{"compound": "an antiparallel bilayer of PtS2 midway between AbC AcB and AbC BaC stacking", "system": "at +4% biaxial strain, sites lettered from the bottom, anions in capitals", "method": "HSE06-D3(BJ) on r2SCAN+rVV10 geometries", "remark": "not checked against measurements; sensitive to the layer spacing, which this method didn't relax", "total energy relative to the AbC AcB stacking [meV per unit cell]": 39.89}